Calculated properties

Ba₂NiSi₃ (P6̄2m, no. 189) was studied in GGA-PBEsol, where its phonon-limited resistivity at 300 K along the best direction equals 26.76 μΩ cm, its ratio of the highest to the lowest resistivity by direction equals 7.17, its phonon-limited resistivity at 77 K by Ziman's formula equals 10.94 μΩ cm, its rise of the phonon-limited resistivity with temperature at 300 K equals 0.365 % per K, its Drude lifetime of the electrons at 300 K equals 10.3 fs and its plasma energy in PBEsol equals 2.75 eV.
Within r²SCAN, CuGa₂AsTe₂ (I4̄m2, no. 119) is found to have a lattice thermal conductivity in its best direction at 300 K by the Boltzmann equation in r2SCAN of 15.23 W/(m K).